Crystal  System  Functional  Mean Te–O_carboxyl distance [angstrom]  Mean bond length ⟨Te–O_oxo⟩ [angstrom]  Mean bond length ⟨Te–OH⟩ [angstrom]  Number of H-bonds donated to outer-shell waters  Number of H-bonds accepted by the solute from the outer waters
[TeO(C3H2O4)(OH)4]²⁻ dianion in the aqueous phase  octahedral, singlet, ligand bound by 1 carboxyl O; ligand, in any protonation state: malonate  B3LYP-D4/C-PCM with 12 explicit outer waters  2.120  1.869  1.977  2  10